- diamond cubic Si [Fd-3m], Mg on Si's site, charge -1, spin 1/2, about C3v symmetry, nucleus: Si with 4 Si at 2.32 to 2.36 Å, 2.32 Å from the atom with the most spin, mean of 3 alike: hybrid DFT (HSE06) Voronoi spin population of the atom 0.021 electrons, l = 0 projected spin population in the atom's PAW sphere -0.001 electrons, integrated p spin density inside the atomic PAW sphere 0.003 electrons, d contribution to the site's PAW-sphere spin magnetisation 0.004 electrons
- 4H-silicon carbide, nearest-neighbor Vac_Si–Cl_C pair, 4H polytype, charge +1, spin 1, on the hexagonal site of Si and the quasi-cubic site of C, about Cs symmetry, nucleus: Si with 4 C at 1.83 to 1.91 Å, 1.83 Å from the atom with the most spin, mean of 4 alike: DD-PBE0 on HSE06 geometries Voronoi spin population of the atom 0.011 electrons
- ferroelectric orthorhombic hafnium oxide, Al_Hf center, charge 0, spin 1/2, about C1 symmetry, nucleus: Hf with 7 O at 2.01 to 2.36 Å, 2.36 Å from the atom with the most spin: DD-PBE0 on HSE06 geometries (remark: a lower, rearranged state exists; the electron may be partly the host's own) Voronoi spin population of the atom -0.006 electrons
- α-quartz silica [P3_221], nearest-neighbor Li_i–Vac_Si pair, charge -2, spin 1/2, about C1 symmetry, nucleus: Si with 4 O at 1.61 to 1.62 Å, 4.21 Å from the atom with the most spin: DD-PBE0 on HSE06 geometries (remark: HSE06, which gave the structure, may spread the hole too far) Voronoi spin population of the atom 0.001 electrons